| Compound | Space group | Functional | ΔEf [eV atom⁻¹] |
|---|---|---|---|
| Cu2ZnSiSe2Te2 | Fmm2 | r²SCAN | -0.3 |